With rev-vdW-DF2 + harmonic transition-state theory, we obtain for N in-diffusion at Ru(101̄5) (stepped surface) (weakest-bound N_ads of 10 per cell (9.9 atoms nm⁻²), starting in the first 2.15 Å below the surface and ending 2.15–4.3 Å below it, both at minimum-energy sites, coadsorbates staying on the surface) (remark: not checked against measurements) a rate constant at 200 °C expressed as log₁₀(k/s⁻¹) of -8.6, a rate constant at 300 °C expressed as log₁₀(k/s⁻¹) of -4.8 and a rate constant at 400 °C expressed as log₁₀(k/s⁻¹) of -2.1. With RPBE + harmonic transition-state theory on rescaled rev-vdW-DF2 geometries and vibrations, we obtain for nitrogen in-diffusion at Ti(0001) (N areal density 1.9 nm⁻², from the energetically preferred site in the top 2.15 Å to that 2.15–4.3 Å below the surface) (remark: the same calculation in rev-vdW-DF2 missed its lab check; magnetic, but relaxed without spin) a rate constant at 200 °C expressed as log₁₀(k/s⁻¹) of -5.2, a rate constant at 300 °C expressed as log₁₀(k/s⁻¹) of -2.0 and a rate constant at 400 °C expressed as log₁₀(k/s⁻¹) of 0.3. Calculations on diffusion of N toward the bulk at the Si/Ti-terminated Ti₅Si₃(0001) surface (N areal density 2.1 nm⁻², from the energetically preferred site in the top 2.15 Å to that 2.15–4.3 Å below the surface) with BEEF-vdW + harmonic transition-state theory on rescaled rev-vdW-DF2 geometries and vibrations (remark: not checked against measurements) yield a rate constant at 200 °C expressed as log₁₀(k/s⁻¹) of -22.4, a rate constant at 300 °C expressed as log₁₀(k/s⁻¹) of -16.2 and a rate constant at 400 °C expressed as log₁₀(k/s⁻¹) of -11.9. With r2SCAN+rVV10 + harmonic transition-state theory on rescaled rev-vdW-DF2 geometries and vibrations, we obtain for diffusion of B toward the bulk at the Al/Ru-terminated RuAl(110) surface (B areal density 1.3 nm⁻², from the energetically preferred site in the top 2.15 Å to that 2.15–4.3 Å below the surface) (remark: not checked against measurements; the slab may have a lower magnetic state) a rate constant at 200 °C expressed as log₁₀(k/s⁻¹) of -2.3, a rate constant at 300 °C expressed as log₁₀(k/s⁻¹) of 0.4 and a rate constant at 400 °C expressed as log₁₀(k/s⁻¹) of 2.3. Calculations on inward migration of F at the Al₃Ti(110) surface with Al termination (F_ads → F_sub for the weakest-bound of 4 adatoms per cell (5.7 atoms nm⁻²), minimum-energy sites, subsurface site taken within the first 2.15 Å, coadsorbates staying on the surface) with rev-vdW-DF2 + harmonic transition-state theory (remark: not checked against measurements; a lower route may have been missed) yield a rate constant at 200 °C expressed as log₁₀(k/s⁻¹) of -17.7, a rate constant at 300 °C expressed as log₁₀(k/s⁻¹) of -12.4 and a rate constant at 400 °C expressed as log₁₀(k/s⁻¹) of -8.6. Calculations on inward diffusion of O at the TiN(100) surface (O_ads → O_sub for the weakest-bound of 4 adatoms per cell (5.6 atoms nm⁻²), minimum-energy sites, subsurface site taken within the first 2.15 Å, coadsorbates staying on the surface) with BEEF-vdW + harmonic transition-state theory on rescaled rev-vdW-DF2 geometries and vibrations (remark: not checked against measurements; metastable, as a structure with a displaced host atom lies lower; a lower route may have been missed) yield a rate constant at 200 °C expressed as log₁₀(k/s⁻¹) of -17.0, a rate constant at 300 °C expressed as log₁₀(k/s⁻¹) of -11.9 and a rate constant at 400 °C expressed as log₁₀(k/s⁻¹) of -8.3. Calculations on H out-diffusion at Si-terminated Mo₃Si(110) (H adlayer at 10.3 atoms nm⁻², 7 per cell, its weakest-bound atom from the most stable site 2.15–4.3 Å deep to the most stable site no deeper than 2.15 Å, other adatoms left on the surface, no tunneling) with r2SCAN+rVV10 + harmonic transition-state theory on rescaled rev-vdW-DF2 geometries and vibrations (remark: not checked against measurements) yield a rate constant at 200 °C expressed as log₁₀(k/s⁻¹) of 9.9, a rate constant at 300 °C expressed as log₁₀(k/s⁻¹) of 10.5 and a rate constant at 400 °C expressed as log₁₀(k/s⁻¹) of 10.9. With transition-state theory on PBE0-D3(BJ) with Lindemann falloff, we obtain for the gas-phase reaction Al(CH3)I2 → AlI + CH3I (remark: the same calculation in ωB97M-V missed its lab check on main-group rates) a log10(k_uni/s⁻¹) at 300 °C, 100 Pa N₂ buffer gas of -20.4. With transition-state theory on r2SCAN+rVV10, we obtain for the reaction Hf-O + CH3OH → Hf-OCH3 + H-O of one molecule with one Hf-O bond in amorphous HfSiO4 (at one 2.02 Å bond picked as typical, with the attacked Hf bonded to 6 O, and the leaving O to 3 Hf at angles of 113° and 147° to the bond) (remark: not checked against measurements; a learned potential made the glass; other bonds change too; the search is unsure in glasses with a metal; includes the molecule's move from another atom, where it may react more easily; the attacked bond doesn't fully break; no tunnelling or back reaction) a base-10 logarithm of the unimolecular rate constant in s⁻¹ for reaction of the pre-reactive complex at 400 °C of 7.6 and a base-10 logarithm of the unimolecular rate constant in s⁻¹ for reaction of the pre-reactive complex at 900 °C of 9.9. With transition-state theory on r2SCAN+rVV10, we obtain for the reaction B-C + HBr → B-Br + H-C of one molecule with one B-C bond in amorphous SiBCN with 8 at.% H (Si₂₈B₂₄N₅₄C₈H₁₀ model) (single typical site: bond length 1.57 Å, B under attack with 2 N and 1 C neighbors, departing C with 2 B and 2 Si neighbors at 108°, 113° and 114° to the bond) (remark: not checked against measurements; the glass is a bond-switching model; other bonds change too; this glass's gap and easiest reactions may be those of defects; may be several orders of magnitude too high; no tunnelling or back reaction) a base-10 logarithm of the unimolecular rate constant in s⁻¹ for reaction of the pre-reactive complex at 25 °C of -9.5 and a log10(r/s⁻¹) for the per-bond rate r at 25 °C and an equilibrium gas pressure of 1 bar of -56.0. With r2SCAN+rVV10 + harmonic transition-state theory on rescaled rev-vdW-DF2 geometries and vibrations, we obtain for F migration toward the surface in the Ni-terminated δ-Ni₂Si(100) slab (in the b < a < c setting, the most weakly bound of 5 F adatoms per cell (9.6 nm⁻²), from its most stable site up to 2.15 Å beneath the surface to its most stable site on the surface, the others remaining adsorbed) (remark: not checked against measurements; the layer reconstructs the surface, and other reconstructions may be lower; a whole plane shifted sideways, so it may depend on the slab's size; the saddle leads to a state with another adatom moved) a rate constant at 200 °C expressed as log₁₀(k/s⁻¹) of 10.3, a rate constant at 300 °C expressed as log₁₀(k/s⁻¹) of 10.7 and a rate constant at 400 °C expressed as log₁₀(k/s⁻¹) of 11.0. With r2SCAN+rVV10 + harmonic transition-state theory on rescaled rev-vdW-DF2 geometries and vibrations, we obtain for Si in-diffusion at Mo(321) (stepped surface) (Si coverage 1.8 nm⁻², inward, lowest-energy surface site → lowest-energy site at 2.15–4.3 Å depth) (remark: not checked against measurements; a whole plane shifted sideways, so it may depend on the slab's size; a lower route may have been missed; the saddle leads to a state with a displaced host atom) a rate constant at 200 °C expressed as log₁₀(k/s⁻¹) of -64.6, a rate constant at 300 °C expressed as log₁₀(k/s⁻¹) of -51.2 and a rate constant at 400 °C expressed as log₁₀(k/s⁻¹) of -41.8. Calculations on outdiffusion of atomic boron at the aluminum/rhodium-terminated RhAl(110) surface (1.3 B/nm², most stable site at 2.15–4.3 Å depth → most stable site at depth ≤ 2.15 Å) with BEEF-vdW + harmonic transition-state theory on rescaled rev-vdW-DF2 geometries and vibrations (remark: not checked against measurements) yield a rate constant at 200 °C expressed as log₁₀(k/s⁻¹) of 7.4, a rate constant at 300 °C expressed as log₁₀(k/s⁻¹) of 8.4 and a rate constant at 400 °C expressed as log₁₀(k/s⁻¹) of 9.1. Calculations on diffusion of F toward the bulk at the Co/Si-terminated CoSi₂(110) surface (F_ads → F_sub for the weakest-bound of 8 adatoms per cell (9.9 atoms nm⁻²), minimum-energy sites, subsurface site taken within the first 2.15 Å, coadsorbates staying on the surface) with BEEF-vdW + harmonic transition-state theory on rescaled rev-vdW-DF2 geometries and vibrations (remark: not checked against measurements; the shallow and deep sites lie at nearly one depth; the layer reconstructs the surface, and other reconstructions may be lower; metastable, as a structure with a displaced host atom lies lower; the saddle leads to a state with another adatom moved) yield a rate constant at 200 °C expressed as log₁₀(k/s⁻¹) of -23.9, a rate constant at 300 °C expressed as log₁₀(k/s⁻¹) of -17.6 and a rate constant at 400 °C expressed as log₁₀(k/s⁻¹) of -13.2. With RPBE + harmonic transition-state theory on rescaled rev-vdW-DF2 geometries and vibrations, we obtain for outward migration of fluorine at the Ir(211) stepped surface (weakest-bound of 7 F adatoms per supercell (9.6 atoms/nm²), from its preferred site 2.15 to 4.3 Å below the surface to its preferred subsurface site in the top 2.15 Å, others still adsorbed) (remark: not checked against measurements; the saddle leads to a state with a displaced host atom) a rate constant at 200 °C expressed as log₁₀(k/s⁻¹) of 13.0, a rate constant at 300 °C expressed as log₁₀(k/s⁻¹) of 13.1 and a rate constant at 400 °C expressed as log₁₀(k/s⁻¹) of 13.1. With rev-vdW-DF2 + harmonic transition-state theory, we obtain for outdiffusion of atomic oxygen at the cobalt/silicon-terminated CoSi(100) surface (subsurface (up to 2.15 Å deep) → surface, most stable site of each, for the weakest-bound O at 5.1 atoms/nm² (4/cell), others still adsorbed) (remark: not checked against measurements; rough, as the saddle is mainly a motion of other atoms; the saddle leads to a state with another adatom moved) a rate constant at 200 °C expressed as log₁₀(k/s⁻¹) of 11.2, a rate constant at 300 °C expressed as log₁₀(k/s⁻¹) of 11.6 and a rate constant at 400 °C expressed as log₁₀(k/s⁻¹) of 11.8. Calculations on the reaction C-C + HBr → C-Br + H-C of one molecule with one C-C bond in amorphous hydrogenated carbon (a-C:H) containing 36 at.% hydrogen (C₉₆H₅₄ model) (at one 1.58 Å bond picked for a low transition state, with the attacked C bonded to 4 C, and the leaving C to 1 H and 2 C at angles of 110° and 125° to the bond) with transition-state theory on r2SCAN+rVV10 (remark: not checked against measurements; the glass is a bond-switching model; may be several orders of magnitude too high; the molecule is no longer intact at the start; a higher saddle may lie on the way; no tunnelling or back reaction) yield a base-10 logarithm of the unimolecular rate constant in s⁻¹ for reaction of the pre-reactive complex at 25 °C of -19.5. With rev-vdW-DF2 + harmonic transition-state theory, we obtain for H diffusing outward at the Co(0001) surface in the ferromagnetic state (outward hop (≤2.15 Å deep → surface) of the weakest-bound H from a 10.5 nm⁻² layer (5 per cell), most stable site to most stable site, other adatoms kept on the surface, no tunneling correction) (remark: not checked against measurements) a rate constant at 200 °C expressed as log₁₀(k/s⁻¹) of 10.7, a rate constant at 300 °C expressed as log₁₀(k/s⁻¹) of 11.1 and a rate constant at 400 °C expressed as log₁₀(k/s⁻¹) of 11.4. Calculations on the reaction Ta-O + H2S → Ta-SH + H-O of one molecule with one Ta-O bond in amorphous Ta₂O₅ network (attack on Ta bonded to 6 O, cleaving one 1.94 Å bond to O that bridges 2 Ta at 133°, site chosen for low product energy) with transition-state theory on r2SCAN+rVV10 (remark: not checked against measurements; a learned potential made the glass; other bonds change too; the search is unsure in glasses with a metal; includes the molecule's move from another atom, where it may react more easily; the attacked bond doesn't fully break; a higher saddle may lie on the way; no tunnelling or back reaction) yield a base-10 logarithm of the unimolecular rate constant in s⁻¹ for reaction of the pre-reactive complex at 400 °C of -13.5 and a base-10 logarithm of the unimolecular rate constant in s⁻¹ for reaction of the pre-reactive complex at 900 °C of -2.2. Calculations on inward diffusion of O at the Si-terminated NbSi2(10-12) surface (the most weakly bound atom of an adsorbed layer of 9.8 O atoms/nm² (10 per cell), with the others left on the surface, from its most stable site on the surface to that up to 2.15 Å deep) with RPBE + harmonic transition-state theory on rescaled rev-vdW-DF2 geometries and vibrations (remark: not checked against measurements; the layer reconstructs the surface, and other reconstructions may be lower; metastable, as a structure with one of the layer's atoms under the surface lies lower; the saddle leads to a state with another adatom moved) yield a rate constant at 200 °C expressed as log₁₀(k/s⁻¹) of -10.2, a rate constant at 300 °C expressed as log₁₀(k/s⁻¹) of -6.2 and a rate constant at 400 °C expressed as log₁₀(k/s⁻¹) of -3.3. Calculations on the reaction Al-O + NH3 → Al-NH2 + H-O of one molecule with one Al-O bond in amorphous Al₂SiO₅ network (one scissile bond of 1.7 Å selected for a low-lying transition state, with 4 O around the target Al and 2 Al around the leaving O, whose other bond is at 126° to it) with transition-state theory on r2SCAN+rVV10 (remark: not checked against measurements; a learned potential made the glass; other bonds change too; may be several orders of magnitude too high; the search is unsure in glasses with a metal; includes the molecule's move from another atom, where it may react more easily; the attacked bond doesn't fully break; no tunnelling or back reaction) yield a base-10 logarithm of the unimolecular rate constant in s⁻¹ for reaction of the pre-reactive complex at 25 °C of 2.8. Calculations on inward H transport at the C54-TiSi₂(131) surface terminated by both Si and Ti (axes a < b < c, the most weakly bound atom of an adsorbed layer of 9.5 H atoms/nm² (7 per cell), with the others left on the surface, from its most stable site up to 2.15 Å deep to that 2.15 to 4.3 Å deep, no tunneling) with RPBE + harmonic transition-state theory on rescaled rev-vdW-DF2 geometries and vibrations (remark: not checked against measurements) yield a rate constant at 200 °C expressed as log₁₀(k/s⁻¹) of 8.0, a rate constant at 300 °C expressed as log₁₀(k/s⁻¹) of 8.8 and a rate constant at 400 °C expressed as log₁₀(k/s⁻¹) of 9.5. With BEEF-vdW + harmonic transition-state theory on rescaled rev-vdW-DF2 geometries and vibrations, we obtain for outward oxygen transport at the (100)-oriented tungsten surface (1.2 O/nm², most stable site at 2.15–4.3 Å depth → most stable site at depth ≤ 2.15 Å) (remark: the same calculation in rev-vdW-DF2 missed its lab check) a rate constant at 200 °C expressed as log₁₀(k/s⁻¹) of 12.0, a rate constant at 300 °C expressed as log₁₀(k/s⁻¹) of 12.1 and a rate constant at 400 °C expressed as log₁₀(k/s⁻¹) of 12.3. With r2SCAN+rVV10 + harmonic transition-state theory on rescaled rev-vdW-DF2 geometries and vibrations, we obtain for inward diffusion of H at the Si/Ti-terminated TiSi(210) surface (axes b < c < a, 1.0 H atoms/nm², from its most stable site on the surface to that up to 2.15 Å deep, no tunneling) (remark: not checked against measurements) a rate constant at 200 °C expressed as log₁₀(k/s⁻¹) of 7.1, a rate constant at 300 °C expressed as log₁₀(k/s⁻¹) of 8.1 and a rate constant at 400 °C expressed as log₁₀(k/s⁻¹) of 8.9.